First-principles data

formula	symmetry	case	method	remark	result
(100)-oriented MgSc$_{2}$Au$_{2}$ surface	P4/mbm, #127	11.5 Å thick	DFT-r2SCAN	-	mean nearest-neighbour distance 2.775 Å; vertical distance between the film's topmost and bottommost nuclei 9.903 Å; shortest interatomic distance 2.728 Å
InGaAsSb	Cm	(010) surface, 8.6 Å film	DFT-r2SCAN	-	mean nearest-neighbour distance 2.551 Å; vertical distance between the film's topmost and bottommost nuclei 7.582 Å; shortest interatomic distance 2.429 Å
(100)-oriented FePd$_{2}$Cu surface	I4/mmm, #139	7.8 Å thick	DFT-PBEsol	-	mean nearest-neighbour distance 2.563 Å; vertical distance between the film's topmost and bottommost nuclei 5.820 Å; shortest interatomic distance 2.530 Å
(001)-oriented Sr$_{2}$Au surface	Pnnm, #58	11.2 Å thick	DFT-r2SCAN	-	mean nearest-neighbour distance 3.082 Å; vertical distance between the film's topmost and bottommost nuclei 9.013 Å; shortest interatomic distance 3.046 Å
BaCu2Al	P63/mmc	(10-10) surface, 11.1 Å film	DFT-r2SCAN	-	mean nearest-neighbour distance 2.613 Å; vertical distance between the film's topmost and bottommost nuclei 9.946 Å; shortest interatomic distance 2.397 Å
SnGeBi4Te8	P2/m	sheet, 2 layers	r2SCAN+rVV10	-	mean nearest-neighbour distance 3.040 Å; thickness between the outermost atoms 25.18 Å; mean interlayer distance 14.07 Å
(100)-oriented FePdP surface	P4/nmm, #129	7.2 Å thick	DFT-r2SCAN	-	mean nearest-neighbour distance 2.274 Å; vertical distance between the film's topmost and bottommost nuclei 6.065 Å; shortest interatomic distance 2.236 Å
NiV2Se4	C2/m	(010) surface, 6.7 Å film	DFT-r2SCAN	-	mean nearest-neighbour distance 2.344 Å; vertical distance between the film's topmost and bottommost nuclei 5.582 Å; shortest interatomic distance 2.269 Å
MgHg2ZnTe4	R3m	(11-20) surface, 11.3 Å film	DFT-HSE06	-	mean nearest-neighbour distance 2.723 Å; vertical distance between the film's topmost and bottommost nuclei 9.752 Å; shortest interatomic distance 2.602 Å
(11-20)-oriented anti-CdCl2-type cesium monoxide surface	R-3m, #166	12.4 Å thick	DFT-r2SCAN	-	mean nearest-neighbour distance 2.723 Å; vertical distance between the film's topmost and bottommost nuclei 10.85 Å; shortest interatomic distance 2.606 Å
(11-20)-oriented CsCaInBr$_{6}$ surface	P312, #149	14.4 Å thick	DFT-HSE06	-	mean nearest-neighbour distance 2.778 Å; vertical distance between the film's topmost and bottommost nuclei 14.39 Å; shortest interatomic distance 2.499 Å
CaPdPtGe2	I-4m2	(100) surface, 4.3 Å film	DFT-r2SCAN	-	mean nearest-neighbour distance 2.518 Å; vertical distance between the film's topmost and bottommost nuclei 3.235 Å; shortest interatomic distance 2.432 Å
ordered In$_{0.5}$Ga$_{0.5}$Se	C2/m, #12	nanosheet, 1 ML	HSE06+D3	-	mean nearest-neighbour distance 2.513 Å; thickness between the outermost atoms 5.257 Å; lattice constant a 3.889 Å; cell length b 6.768 Å
ordered Cr$_{3}$Sn$_{0.25}$Si$_{0.75}$	Fm-3, #202	-	DFT-r2SCAN	doubtful	mean nearest-neighbour distance 2.280 Å
InBi	P63mc	(11-20) surface, 4.7 Å film	DFT-r2SCAN	-	mean nearest-neighbour distance 2.881 Å; vertical distance between the film's topmost and bottommost nuclei 3.041 Å; shortest interatomic distance 2.881 Å
(11-20)-oriented SrCuSb surface	P6$_{3}$/mmc, #194	8.9 Å thick	DFT-r2SCAN	-	mean nearest-neighbour distance 2.747 Å; vertical distance between the film's topmost and bottommost nuclei 6.927 Å; shortest interatomic distance 2.487 Å
(110)-oriented BaCuAs surface	I4$_{1}$md, #109	6.2 Å thick	DFT-HSE06	-	mean nearest-neighbour distance 2.602 Å; vertical distance between the film's topmost and bottommost nuclei 4.655 Å; shortest interatomic distance 2.312 Å
Co3AuSn2	P-3m1	(10-10) surface, 7.5 Å film	DFT-r2SCAN	-	mean nearest-neighbour distance 2.487 Å; vertical distance between the film's topmost and bottommost nuclei 7.775 Å; shortest interatomic distance 2.300 Å
AsSeCl	P6$_{3}$mc, #186	nanosheet, number of layers: 2	r2SCAN+D3(BJ)	-	mean nearest-neighbour distance 2.623 Å; thickness between the outermost atoms 9.236 Å; mean interlayer distance 6.151 Å
VPt$_{3}$	-	film, in (001) orientation,, ~9 Å thick ({0001} of the parent hexagonal lattice), outermost Pt replaced by Pd	DFT-PBEsol	-	mean nearest-neighbour distance 2.609 Å; thickness between the outermost atoms 6.691 Å; substituent–host NN distance in the slab 2.666 Å
(100)-oriented ordered Sc$_{0.2}$In$_{0.8}$N surface	I4/m, #87	7.3 Å thick	DFT-r2SCAN	-	mean nearest-neighbour distance 2.175 Å; vertical distance between the film's topmost and bottommost nuclei 7.583 Å; shortest interatomic distance 2.100 Å
(110)-oriented VMn$_{2}$Zn surface	P4/mmm, #123	8.2 Å thick	DFT-PBEsol	doubtful	mean nearest-neighbour distance 2.441 Å; vertical distance between the film's topmost and bottommost nuclei 6.580 Å; shortest interatomic distance 2.401 Å
(110)-oriented BaSr$_{4}$Ca$_{8}$ surface	C2/m, #12	5.2 Å thick	DFT-r2SCAN	-	mean nearest-neighbour distance 3.819 Å; vertical distance between the film's topmost and bottommost nuclei 3.376 Å; shortest interatomic distance 3.733 Å
Hf4ZnGa	P4/mcc	(101) surface, 4.0 Å film	DFT-r2SCAN	-	mean nearest-neighbour distance 2.748 Å; vertical distance between the film's topmost and bottommost nuclei 2.559 Å; shortest interatomic distance 2.661 Å